First-principles data

r2SCAN run on tetragonal Hf4TiRu5 (P4/mmm, tetragonal) finished: theoretical E_gap = 0.0 eV